Computed values

CCSD(T)//ωB97X-D3(BJ) run on gas-phase ion-pair dissociation e⁻ + SiHFBr2 → SiFBr2⁺ + H⁻ + e⁻ (remark: not checked against measurements) finished: thermochemical onset at 0 K = 11.09 eV
B2GP-PLYP-D3(BJ)//ωB97X-D3(BJ) run on gas-phase dissociative electron attachment e⁻ + BMeF2 → BF2 + CH3⁻ (remark: not checked against measurements) finished: thermochemical onset at 0 K = 4.64 eV
PBE0-D3(BJ)//ωB97X-D3(BJ) run on gas-phase dissociative electron attachment e⁻ + Ru(allyl)I(CO)2 → Ru(allyl)(CO)2⁻ + I (remark: not checked against measurements) finished: thermochemical onset at 0 K = 0.50 eV
CCSD(T)//ωB97X-D3(BJ) run on the gas-phase dissociative electron attachment e⁻ + n-Si4H10 → SiH3SiH2SiH2SiH2⁻ + H, parent molecule: tetrasilane (remark: not checked against measurements) finished: thermochemical onset at 0 K = 1.66 eV
r²SCAN-D4//ωB97X-D3(BJ) run on gas-phase dissociative ionization e⁻ + CH2tBu → CH3C(CH)(CH3)2⁺ (rearranged) + H + 2 e⁻, parent molecule: neopentyl radical (remark: not checked against measurements) finished: thermochemical onset at 0 K = 9.60 eV
ωB97M-V//ωB97X-D3(BJ) run on gas-phase dissociative electron attachment e⁻ + 4-FC6H4NH2 → C6H4F (SMILES Fc1cc[c]cc1) + NH2⁻, parent molecule: 4-fluoroaniline (remark: not checked against measurements) finished: thermochemical onset at 0 K = 3.80 eV
r²SCAN-D4//ωB97X-D3(BJ) run on gas-phase ion-pair formation e⁻ + SnH3(iPr) → SnH3⁻ + iPr⁺ + e⁻ (remark: not checked against measurements) finished: thermochemical onset at 0 K = 7.84 eV
r²SCAN-D4//ωB97X-D3(BJ) run on electron-attachment-induced NH2 loss from gas-phase SiH2(NH2)2 giving SiH2(NH2)⁻ (remark: not checked against measurements) finished: thermochemical onset at 0 K = 3.44 eV